First-principles data

Crystal; Space group; Functional; Total energy minus that of the R-3m configuration in which 29% of pairs are unlike [meV/atom]
Pb7S4Se3; #160; PBE; 0.002